Calculated properties

With r2SCAN meta-GGA, we obtain for Rb3Au3Sb2 in R-3m an electronic contribution to the dielectric constant from r2SCAN of 8.06. With r²SCAN+rVV10, we obtain for SnCrCsS₄ in Pm a ρ of 3.84 g/cc, an energy relative to competing phases of -16 meV atom⁻¹ and a cohesive energy per atom of 3.92 eV atom⁻¹. With HSE06 hybrid DFT, we obtain for SnCu₂Br₂Cl₄ in P1 a calculated direct gap Eg^dir of 2.02 eV, a ρ of 3.50 g/cc and an energy relative to competing phases of 32 meV atom⁻¹. Calculations on BOF in Amm2 with r2SCAN meta-GGA yield a ρ of 2.29 g/cc and a cohesive energy per atom of 6.00 eV atom⁻¹.